Computed values

In-Ga-Zn oxide (amorphous, 2:2:1 metal atomic ratio), O atom (bonded to 3 In and 1 Ga; 2.76 Å from the defect) at interstitial H (charge +1; as a hydroxyl; nearest metals Ga at 2.4 Å, Ga at 2.4 Å, In at 2.9 Å, In at 3.1 Å and Ga at 3.1 Å)
functional: r2SCAN
remark: not checked against measurements; a learned potential made the glass; without the cell's charged background, about 0.2 eV higher per unit of positive charge; with the core hole its sign may differ
initial-state O 1s core-level binding energy shift relative to the O average in the defect-free film: 0.28 eV
defect-induced initial-state shift in the O 1s binding energy of the same atom: 0.01 eV

melt-quenched amorphous InGaZnO4 (quench rate 3 K/ps), O atom (bonded to 2 In, 1 Ga and 1 Zn; 2.78 Å from the defect) at an O vacancy holding one H (charge +1; as H on metal; the missing O was bonded to 3 In and 1 Zn; nearest metals In at 2.1 Å, In at 2.1 Å, In at 2.5 Å, Zn at 2.7 Å and Ga at 3.1 Å)
functional: r2SCAN
remark: not checked against measurements; a learned potential made the glass; without the cell's charged background, about 0.2 eV higher per unit of positive charge; with the core hole its sign may differ
initial-state O 1s core-level binding energy shift relative to the O average in the defect-free film: -0.26 eV
defect-induced initial-state shift in the O 1s binding energy of the same atom: 0.08 eV

In-Ga-Zn oxide (amorphous, 2:3:1 metal atomic ratio), O atom (bonded to 2 In and 1 Ga; 3.80 Å from the defect) at an O vacancy holding one H (charge +1; as H on metal; the missing O was bonded to 2 In, 1 Ga and 1 Zn; nearest metals Ga at 1.8 Å, In at 2.1 Å, Zn at 2.5 Å, In at 2.5 Å and In at 3.6 Å)
functional: r2SCAN
remark: not checked against measurements; a learned potential made the glass; without the cell's charged background, about 0.2 eV higher per unit of positive charge; with the core hole its sign may differ
initial-state O 1s core-level binding energy shift relative to the O average in the defect-free film: 0.01 eV
defect-induced initial-state shift in the O 1s binding energy of the same atom: -0.02 eV

In-Ga-Zn oxide (amorphous, 3:1:2 metal atomic ratio), O atom (bonded to 2 In and 1 Zn; 3.45 Å from the defect) at an O vacancy holding one H (charge -1; as H on metal; the missing O was bonded to 2 In and 2 Zn; nearest metals In at 1.3 Å, In at 1.7 Å, In at 2.8 Å, Zn at 3.8 Å and Ga at 3.8 Å)
functional: r2SCAN
remark: not checked against measurements; a learned potential made the glass; metals trap two of the electrons, and in HSE06 such forms are almost never as stable as charge +1; without the cell's charged background, about 0.2 eV higher per unit of positive charge; with the core hole its sign may differ
initial-state O 1s core-level binding energy shift relative to the O average in the defect-free film: -0.17 eV
defect-induced initial-state shift in the O 1s binding energy of the same atom: 0.10 eV